Compound & Symmetry & Case & Method & Remark & Result \\
\hline
a-In–Ga–Zn–O with cation ratio In:Ga:Zn = 2:1:3 & - & In atom (neighbours O at 2.05, 2.06, 2.11, 2.23 and 2.63 Å; nearest metal In at 3.30 Å; 7.67 Å from the defect) at an O vacancy holding one H (charge 0; as H on metal; the missing O was bonded to 3 In and 1 Zn; nearest metals In at 2.0 Å, In at 2.1 Å, Zn at 2.4 Å, Zn at 3.2 Å and Zn at 3.2 Å) & LAK on r2SCAN geometries & a learned potential made the glass; it may ionize in a larger cell; this form is never the stable one in HSE06 & N$_s$↑ − N$_s$↓ in the atom's PAW sphere 0.002 electrons; p-electron spin moment of the atom within its PAW sphere 0.000 electrons; d-orbital spin population in the atom's PAW sphere 0.000 electrons \\
electron-induced heterolytic cleavage BH$_2$(CO) → BH(CO)⁺ + H⁻ in the gas phase & - & - & B2GP-PLYP-D3(BJ)//ωB97X-D3(BJ) & not checked against measurements & thermochemical threshold at 0 K 12.43 eV \\
rutile polymorph of TiO$_2$ & - & (110) film clamped to the lattice of RhO2, space group Cmm2, the ideal rutile cell's axes a ≤ b & PBEsol & not checked against measurements & a 4.509 angstrom; unit-cell edge length b 4.509 angstrom; lattice parameter c 3.080 angstrom; formula unit volume V$_{fu}$ 31.29 Å^3; maximum angular distortion of the unit cell from 90° 1.0 degrees \\
gas-phase reaction ZrCpCl3 → ZrCl3 + Cp & - & - & r2SCAN+rVV10//PBE0-D3(BJ) & not checked against measurements & ΔH$_{rxn}$ at 298 K 402.4 kJ/mol \\
adsorbed Ti atom on suspended single-layer penta-PdS$_2$ & - & - & rev-vdW-DF2 & an unsure charge correction; such values missed their lab check & (-/2-) thermodynamic transition level above the valence band edge 2.07 eV; (-/2-) thermodynamic transition level below the conduction band edge -0.77 eV; ε(-1/-2) vs. vacuum -3.71 eV \\
the aqueous conversion of [SnCl(H2O)5]³⁺ (octahedral, singlet) to [SnCl(H2O)6]³⁺ (pentagonal bipyramidal, singlet) & - & balanced by liquid water & r2SCAN-D4/SMD//B3LYP-D4 with no outer waters & not checked against measurements & standard Gibbs free energy change at 25 °C 8.5 kJ/mol \\
MeOH adsorbed on Si0.5Ge0.5(100)-(2×1), with one H on each dimer atom & - & coverage 0.82 per nm², intact & RPA+rSE@PBEsol//r2SCAN+rVV10 & not checked against measurements; one random arrangement of the alloy & E$_{ads}$ (negative for stable adsorption) -0.32 eV \\
amorphous In-Zn oxide (In:Zn = 1:5) & - & Zn atom (bonded to 4 O; 3.75 Å from the defect) at interstitial H (charge -1; as H on metal; nearest metals Zn at 1.6 Å, In at 2.1 Å, Zn at 2.6 Å, Zn at 3.2 Å and Zn at 3.2 Å) & r2SCAN & not checked against measurements; a learned potential made the glass; usually not the lowest form at this charge; without the cell's charged background, about 0.2 eV higher per unit of positive charge; with the core hole its sign may differ & Zn 1s BE shift (initial state only) vs. mean Zn BE of the defect-free film -0.16 eV; Zn 1s BE shift (initial state only, same atom, defective minus pristine) -0.04 eV \\
amorphous In-Ga-Zn oxide (In:Ga:Zn = 2:1:1) & - & O atom (neighbours Ga at 1.83 Å (which has 4 O), Zn at 1.94 Å (4 O), In at 2.10 Å (5 O); 3.05 Å from the defect) at an O vacancy (charge +2; the missing O was bonded to 1 In, 2 Ga and 1 Zn; nearest metals Ga at 2.1 Å, Ga at 2.2 Å, In at 2.7 Å, Ga at 3.0 Å and Zn at 3.1 Å) & HSE06 on r2SCAN geometries & such values missed their lab check; a learned potential made the glass; includes a lasting rearrangement of the glass; the sign means little, as η is near 1 & ¹⁷O C_Q 4.15 MHz; EFG asymmetry parameter η 0.96 \\
dissociative electron attachment to gas-phase SbOBr$_3$ yielding O⁻ and SbBr$_3$ & - & - & B2GP-PLYP-D3(BJ)//ωB97X-D3(BJ) & not checked against measurements & thermochemical threshold at 0 K 1.01 eV \\
zinc-blende InP & F-43m & Rh on In's site & DD-RSH-CAM & a charge may not be stable & max. stable charge state q 2 e \\
gas-phase silylation Rh(hfac)(CO)2 + Si2H6 → Rh(SiH3)(CO)2 + SiH3OC(CF3)(CHC(CF3)(O)) & - & hfac: hexafluoroacetylacetonate & PW6B95-D3(BJ)//ωB97X-D3(BJ) & not checked against measurements & heat of reaction ΔH at 298 K 55.5 kJ/mol \\